With PBEsol, we obtain for Al1 O6 Sc3 in Pm, No. 6 an avg. 1NN shell distance (Sc site) of 2.080 Å.
With PBE, we obtain for Al1 Ga1 O6 Sc2 in Cm, No. 8 an avg. 1NN shell distance (Sc site) of 2.110 Å.
Calculations on Al1 O3 Sc1 in R3, No. 146 (in the GaAlO3 lattice) with PBE (remark: doubtful: the result may have an error that comes from the set-up or the analysis) yield an avg. 1NN shell distance (Sc site) of 2.031 Å.
With PBEsol, we obtain for In1 O6 Sc3 in Cm, No. 8 an avg. 1NN shell distance (Sc site) of 2.115 Å.
Calculations on a nanosheet of Cl1 Sc1 Te1 (in the GaTeCl lattice) with r2SCAN (remark: doubtful) yield an avg. 1NN shell distance (Sc site) of 2.264 Å.
With PBEsol, we obtain for Sc4 Se3 Te3 in C2, No. 5 an avg. 1NN shell distance (Sc site) of 2.771 Å.
Calculations on Ge1 O8 Sc4 in C2/m, No. 12 with r2SCAN yield an avg. 1NN shell distance (Sc site) of 2.098 Å.
Calculations on B1 N2 Sc1 in Cm, No. 8 with rVV10 (remark: doubtful: the result may have an error that comes from the set-up or the analysis) yield an avg. 1NN shell distance (Sc site) of 2.134 Å.